Computed values

When polar orthorhombic (Pca21) Hf0.5Zr0.5O2 with Sn on 6.25% of the cation sites and uncompensated vacancies on 1.56% of the O sites (stress-free, one quasi-random Hf15Zr15Sn2O63 cell, single domain, axis 1 the long one and 3 along the polarization as counted from fluorite) is calculated with PBEsol (remark: not checked against measurements), the piezoelectric constant d33 is -2.0 pm/V, the piezoelectric constant d31 is -3.8 pm/V, the piezoelectric constant d32 is -2.7 pm/V, the piezoelectric constant d15 is -3.7 pm/V, the piezoelectric constant d24 is 8.4 pm/V and the piezoelectric constant d33,f of a clamped film (along c) is -3.93 pm/V.
We ran r²SCAN+rVV10 on boron-doped Hf$_{0.5}$Zr$_{0.5}$O$_2$ in the polar Pca2_1 phase, B on 6.25% of cation sites with compensating V_O on 1.56% of O sites (mechanically free, single Hf$_{15}$Zr$_{15}$B$_2$O$_{63}$ SQS, monodomain, long axis as 1, polarization as 3, sign of P taken from the fluorite reference) (remark: not checked against measurements; uncertain, as one strain is very soft) and found that its piezoelectric constant d33 is -2.2 pm/V, its piezoelectric constant d31 is -1.4 pm/V, its piezoelectric constant d32 is -2.0 pm/V, its piezoelectric constant d15 is -0.9 pm/V and its piezoelectric constant d24 is 7.8 pm/V.
When polar o-Hf$_{0.5}$Zr$_{0.5}$O$_2$ co-doped with cation-site La (6.25%) and anion-site F (3.12%) (mechanically free, single Hf$_{15}$Zr$_{15}$La$_2$O$_{62}$F$_2$ SQS, monodomain, long axis as 1, polarization as 3, sign of P taken from the fluorite reference) is calculated with HSE06 (remark: not checked against measurements), the piezoelectric constant d33 is -1.8 pm/V, the piezoelectric constant d31 is -5.5 pm/V, the piezoelectric constant d32 is -1.3 pm/V, the piezoelectric constant d15 is -4.9 pm/V, the piezoelectric constant d24 is 7.1 pm/V and the piezoelectric constant d33,f of a clamped film (along c) is -3.62 pm/V.
We ran PBEsol on Mg/O co-substituted wurtzite Al$_{0.67}$Sc$_{0.33}$N (4.17% of cation sites Mg, 4.17% of anion sites O) (fully relaxed, single Al$_{30}$Sc$_{16}$Mg$_2$N$_{46}$O$_2$ SQS, single domain) (remark: the same calculation in r2SCAN+rVV10 missed its lab check) and found that its piezoelectric constant d33 is 43.4 pm/V, its piezoelectric constant d31 is -14.9 pm/V, its piezoelectric constant d15 is -2.3 pm/V and its piezoelectric constant d33,f of a clamped film (along c) is 19.00 pm/V.
When wurtzite Al$_{0.75}$Sc$_{0.25}$N co-doped with Zn (8.33% of cation sites) and Ti (8.33% of cation sites) (fully relaxed, single Al$_{28}$Sc$_{12}$Ti$_4$Zn$_4$N$_{48}$ SQS, single domain) is calculated with HSE06 (remark: the same calculation in r2SCAN+rVV10 missed its lab check), the piezoelectric constant d33 is 19.3 pm/V, the piezoelectric constant d31 is -6.9 pm/V, the piezoelectric constant d15 is -2.3 pm/V and the piezoelectric constant d33,f of a clamped film (along c) is 10.96 pm/V.
We ran r²SCAN+rVV10 on wz-Al$_{0.75}$Sc$_{0.25}$N with a cation-site La concentration of 8.33% (fully relaxed, single Al$_{32}$Sc$_{12}$La$_4$N$_{48}$ SQS, single domain) (remark: this method missed its lab check) and found that its piezoelectric constant d33 is 15.8 pm/V, its piezoelectric constant d31 is -6.1 pm/V, its piezoelectric constant d15 is -5.3 pm/V and its piezoelectric constant d33,f of a clamped film (along c) is 9.66 pm/V.
When polar orthorhombic (Pca21) ZrO2 with Al on 3.12% of the cation sites, Ga on 3.12% of the cation sites and compensating vacancies on 1.56% of the O sites (stress-free, one quasi-random Zr30AlGaO63 cell, single domain, axis 1 the long one and 3 along the polarization as counted from fluorite) is calculated with PBEsol (remark: not checked against measurements; functionals disagree widely), the piezoelectric constant d33 is -3.0 pm/V and the piezoelectric constant d33,f of a clamped film (along c) is -5.41 pm/V.
When wurtzite Al0.75Sc0.25N with Lu on 2.08% of the cation sites (stress-free, one quasi-random Al35Sc12LuN48 cell, single domain) is calculated with r²SCAN+rVV10 (remark: this method missed its lab check), the piezoelectric constant d33 is 15.1 pm/V, the piezoelectric constant d31 is -5.7 pm/V, the piezoelectric constant d15 is -2.7 pm/V and the piezoelectric constant d33,f of a clamped film (along c) is 9.13 pm/V.
We ran r2SCAN on polar o-Hf$_{0.5}$Zr$_{0.5}$O$_2$ co-doped with cation-site Nb (12.5%) and anion-site N (6.25%) (mechanically free, single Hf$_{14}$Zr$_{14}$Nb$_4$O$_{60}$N$_4$ SQS, monodomain, long axis as 1, polarization as 3, sign of P taken from the fluorite reference) (remark: not checked against measurements) and found that its piezoelectric constant d33 is -0.9 pm/V, its piezoelectric constant d31 is -5.6 pm/V, its piezoelectric constant d32 is -2.6 pm/V, its piezoelectric constant d15 is -5.2 pm/V, its piezoelectric constant d24 is 8.8 pm/V and its piezoelectric constant d33,f of a clamped film (along c) is -3.20 pm/V.
When wz-GaN with a cation-site B concentration of 12.5% (fully relaxed, single Ga$_{42}$B$_6$N$_{48}$ SQS, single domain) is calculated with PBEsol (remark: the same calculation in r2SCAN+rVV10 missed its lab check; functionals disagree widely), the piezoelectric constant d33 is 1.6 pm/V and the piezoelectric constant d33,f of a clamped film (along c) is 1.07 pm/V.
We ran r²SCAN+rVV10 on wurtzite ZnO co-doped with Li (4.17% of cation sites) and B (4.17% of cation sites) (fully relaxed, single Zn$_{44}$Li$_2$B$_2$O$_{48}$ SQS, single domain) (remark: this method missed its lab check) and found that its piezoelectric constant d33 is 11.7 pm/V, its piezoelectric constant d31 is -5.8 pm/V, its piezoelectric constant d15 is -13.3 pm/V and its piezoelectric constant d33,f of a clamped film (along c) is 5.80 pm/V.
When wurtzite AlN with B on 8.33% of the cation sites and Lu on 8.33% of the cation sites (stress-free, one quasi-random Al40B4Lu4N48 cell, single domain) is calculated with LDA (remark: the same calculation in r2SCAN+rVV10 missed its lab check), the piezoelectric constant d33 is 7.7 pm/V, the piezoelectric constant d31 is -3.2 pm/V, the piezoelectric constant d15 is -3.4 pm/V and the piezoelectric constant d33,f of a clamped film (along c) is 5.26 pm/V.
When wurtzite ZnO:Si with 2.08% cation-site substitution and 2.08% of cation sites vacant for charge compensation (fully relaxed, single Zn$_{46}$SiO$_{48}$ SQS, single domain) is calculated with PBEsol (remark: the same calculation in r2SCAN+rVV10 missed its lab check), the piezoelectric constant d33 is 12.0 pm/V, the piezoelectric constant d31 is -6.1 pm/V, the piezoelectric constant d15 is -13.7 pm/V and the piezoelectric constant d33,f of a clamped film (along c) is 5.97 pm/V.
When wz-GaN with a cation-site Dy concentration of 25% (fully relaxed, single Ga$_{36}$Dy$_{12}$N$_{48}$ SQS, single domain) is calculated with LDA (remark: the same calculation in r2SCAN+rVV10 missed its lab check), the piezoelectric constant d33 is 11.1 pm/V, the piezoelectric constant d31 is -5.0 pm/V, the piezoelectric constant d15 is -5.0 pm/V and the piezoelectric constant d33,f of a clamped film (along c) is 6.34 pm/V.
We ran HSE06 on polar orthorhombic (Pca21) HfO$_2$ with Te on 12.5% of the cation sites (mechanically free, single Hf$_{28}$Te$_4$O$_{64}$ SQS, monodomain, long axis as 1, polarization as 3, sign of P taken from the fluorite reference) (remark: not checked against measurements; functionals disagree widely) and found that its piezoelectric constant d33 is 0.0 pm/V and its piezoelectric constant d33,f of a clamped film (along c) is -1.52 pm/V.
We ran r²SCAN+rVV10 on wz-ZnO with a cation-site Ca concentration of 8.33% (fully relaxed, single Zn$_{44}$Ca$_4$O$_{48}$ SQS, single domain) (remark: this method missed its lab check) and found that its piezoelectric constant d33 is 18.8 pm/V, its piezoelectric constant d31 is -8.6 pm/V, its piezoelectric constant d15 is -14.0 pm/V and its piezoelectric constant d33,f of a clamped film (along c) is 8.12 pm/V.
When wurtzite AlN with a Sc cation site fraction of 41.7% and every dopant column along c fully occupied (fully relaxed Al$_{28}$Sc$_{20}$N$_{48}$ supercell, single-domain) is calculated with r2SCAN, the piezoelectric constant d33 is 29.9 pm/V, the piezoelectric constant d31 is -10.4 pm/V, the piezoelectric constant d15 is -2.0 pm/V and the piezoelectric constant d33,f of a clamped film (along c) is 15.16 pm/V.
We ran r2SCAN on cation-codoped polar orthorhombic ZrO$_2$ containing La (6.25% of cation sites) and Mo (3.12% of cation sites) (mechanically free, single Zr$_{29}$La$_2$MoO$_{64}$ SQS, monodomain, long axis as 1, polarization as 3, sign of P taken from the fluorite reference) (remark: not checked against measurements) and found that its piezoelectric constant d33 is -2.1 pm/V, its piezoelectric constant d31 is -7.6 pm/V, its piezoelectric constant d32 is -3.1 pm/V, its piezoelectric constant d15 is -6.6 pm/V, its piezoelectric constant d24 is 9.1 pm/V and its piezoelectric constant d33,f of a clamped film (along c) is -4.89 pm/V.
We ran PBEsol on wurtzite GaN co-doped with Li (8.33% of cation sites) and Ta (8.33% of cation sites) (fully relaxed, single Ga$_{40}$Li$_4$Ta$_4$N$_{48}$ SQS, single domain) (remark: the same calculation in r2SCAN+rVV10 missed its lab check) and found that its piezoelectric constant d33 is 4.4 pm/V, its piezoelectric constant d31 is -2.1 pm/V, its piezoelectric constant d15 is -2.9 pm/V and its piezoelectric constant d33,f of a clamped film (along c) is 3.08 pm/V.
When lanthanum-doped HfO$_2$ in the polar Pca2_1 phase, La on 6.25% of cation sites with compensating V_O on 1.56% of O sites (mechanically free, single Hf$_{30}$La$_2$O$_{63}$ SQS, monodomain, long axis as 1, polarization as 3, sign of P taken from the fluorite reference) is calculated with LDA (remark: not checked against measurements), the piezoelectric constant d33 is -2.9 pm/V, the piezoelectric constant d31 is -1.5 pm/V, the piezoelectric constant d32 is -2.1 pm/V, the piezoelectric constant d15 is -2.1 pm/V, the piezoelectric constant d24 is 7.2 pm/V and the piezoelectric constant d33,f of a clamped film (along c) is -4.16 pm/V.
We ran LDA on polar orthorhombic (Pca2_1) HfO$_2$, Sn on 3.12% of cation sites, uncompensated O vacancies on 1.56% of O sites (mechanically free, single Hf$_{31}$SnO$_{63}$ SQS, monodomain, long axis as 1, polarization as 3, sign of P taken from the fluorite reference) (remark: not checked against measurements) and found that its piezoelectric constant d33 is -2.3 pm/V, its piezoelectric constant d31 is -1.7 pm/V, its piezoelectric constant d32 is -2.3 pm/V, its piezoelectric constant d15 is -2.0 pm/V, its piezoelectric constant d24 is 7.7 pm/V and its piezoelectric constant d33,f of a clamped film (along c) is -3.59 pm/V.
When wurtzite GaN co-doped with Zn (16.7% of cation sites) and Sn (16.7% of cation sites) (fully relaxed, single Ga$_{32}$Zn$_8$Sn$_8$N$_{48}$ SQS, single domain) is calculated with HSE06 (remark: the same calculation in r2SCAN+rVV10 missed its lab check), the piezoelectric constant d33 is 3.6 pm/V, the piezoelectric constant d31 is -1.8 pm/V, the piezoelectric constant d15 is -3.7 pm/V and the piezoelectric constant d33,f of a clamped film (along c) is 2.61 pm/V.
We ran LDA on wurtzite AlN:Ge with 12.5% cation-site substitution and 4.17% of cation sites vacant for charge compensation (fully relaxed, single Al$_{40}$Ge$_6$N$_{48}$ SQS, single domain) (remark: the same calculation in r2SCAN+rVV10 missed its lab check) and found that its piezoelectric constant d33 is 6.2 pm/V, its piezoelectric constant d31 is -2.5 pm/V, its piezoelectric constant d15 is -3.5 pm/V and its piezoelectric constant d33,f of a clamped film (along c) is 4.72 pm/V.
We ran r2SCAN on wurtzite GaN with Zn on 4.17% of the cation sites and Si on 4.17% of the cation sites (stress-free, one quasi-random Ga44Zn2Si2N48 cell, single domain) (remark: the same calculation in r2SCAN+rVV10 missed its lab check) and found that its piezoelectric constant d33 is 2.4 pm/V, its piezoelectric constant d31 is -1.3 pm/V, its piezoelectric constant d15 is -2.9 pm/V and its piezoelectric constant d33,f of a clamped film (along c) is 1.81 pm/V.
When wurtzite ZnO with S on 4.17% of the anion sites (stress-free, Zn48O46S2 cell, single domain) is calculated with PBEsol (remark: the same calculation in r2SCAN+rVV10 missed its lab check), the piezoelectric constant d33 is 11.5 pm/V, the piezoelectric constant d31 is -5.8 pm/V, the piezoelectric constant d15 is -13.4 pm/V and the piezoelectric constant d33,f of a clamped film (along c) is 5.73 pm/V.
When wurtzite AlN with Mg on 8.33% of the cation sites and Sn on 8.33% of the cation sites (stress-free, one quasi-random Al40Mg4Sn4N48 cell, single domain) is calculated with HSE06 (remark: the same calculation in r2SCAN+rVV10 missed its lab check), the piezoelectric constant d33 is 6.6 pm/V, the piezoelectric constant d31 is -2.7 pm/V, the piezoelectric constant d15 is -3.3 pm/V and the piezoelectric constant d33,f of a clamped film (along c) is 4.89 pm/V.
We ran PBEsol on polar orthorhombic (Pca21) Hf0.5Zr0.5O2 with In on 18.8% of the cation sites and compensating vacancies on 4.69% of the O sites (stress-free, one quasi-random Hf13Zr13In6O61 cell, single domain, axis 1 the long one and 3 along the polarization as counted from fluorite) (remark: not checked against measurements; the polar phase is strongly distorted; a more distorted form of the stress-free polar phase is lower) and found that its piezoelectric constant d33 is -0.6 pm/V, its piezoelectric constant d31 is 0.1 pm/V, its piezoelectric constant d32 is -2.0 pm/V, its piezoelectric constant d15 is -0.5 pm/V, its piezoelectric constant d24 is 11.0 pm/V and its piezoelectric constant d33,f of a clamped film (along c) is -1.38 pm/V.
We ran PBEsol on wurtzite Al0.67Sc0.33N with Si on 6.25% of the cation sites and compensating vacancies on 2.08% of the cation sites (stress-free, one quasi-random Al28Sc16Si3N48 cell, single domain) (remark: the same calculation in r2SCAN+rVV10 missed its lab check) and found that its piezoelectric constant d33 is 26.2 pm/V, its piezoelectric constant d31 is -9.0 pm/V, its piezoelectric constant d15 is -3.6 pm/V and its piezoelectric constant d33,f of a clamped film (along c) is 14.03 pm/V.
When polar orthorhombic (Pca21) ZrO2 with In on 3.12% of the cation sites and Nb on 3.12% of the cation sites (stress-free, one quasi-random Zr30InNbO64 cell, single domain, axis 1 the long one and 3 along the polarization as counted from fluorite) is calculated with PBEsol (remark: not checked against measurements), the piezoelectric constant d33 is -2.4 pm/V, the piezoelectric constant d31 is -3.2 pm/V, the piezoelectric constant d32 is -2.9 pm/V, the piezoelectric constant d15 is -3.4 pm/V, the piezoelectric constant d24 is 9.8 pm/V and the piezoelectric constant d33,f of a clamped film (along c) is -4.40 pm/V.
We ran r²SCAN+rVV10 on polar o-HfO$_2$ co-doped with cation-site Sc (3.12%) and anion-site H (1.56%) (mechanically free, single Hf$_{31}$ScO$_{63}$H SQS, monodomain, long axis as 1, polarization as 3, sign of P taken from the fluorite reference) (remark: not checked against measurements) and found that its piezoelectric constant d33 is -1.9 pm/V, its piezoelectric constant d31 is -2.4 pm/V, its piezoelectric constant d32 is -1.9 pm/V, its piezoelectric constant d15 is -2.4 pm/V, its piezoelectric constant d24 is 6.2 pm/V and its piezoelectric constant d33,f of a clamped film (along c) is -3.26 pm/V.
We ran PBEsol on calcium-doped HfO$_2$ in the polar Pca2_1 phase, Ca on 9.38% of cation sites with compensating V_O on 4.69% of O sites (mechanically free, single Hf$_{29}$Ca$_3$O$_{61}$ SQS, monodomain, long axis as 1, polarization as 3, sign of P taken from the fluorite reference) (remark: not checked against measurements; the polar phase is strongly distorted; a more distorted form of the stress-free polar phase is lower) and found that its piezoelectric constant d33 is 0.0 pm/V, its piezoelectric constant d31 is 5.3 pm/V, its piezoelectric constant d32 is -4.7 pm/V, its piezoelectric constant d15 is 7.5 pm/V, its piezoelectric constant d24 is 9.9 pm/V and its piezoelectric constant d33,f of a clamped film (along c) is -0.19 pm/V.
When wurtzite GaN co-doped with Ca (8.33% of cation sites) and Ge (8.33% of cation sites) (fully relaxed, single Ga$_{40}$Ca$_4$Ge$_4$N$_{48}$ SQS, single domain) is calculated with r2SCAN (remark: the same calculation in r2SCAN+rVV10 missed its lab check), the piezoelectric constant d33 is 3.2 pm/V, the piezoelectric constant d31 is -1.6 pm/V, the piezoelectric constant d15 is -3.8 pm/V and the piezoelectric constant d33,f of a clamped film (along c) is 2.24 pm/V.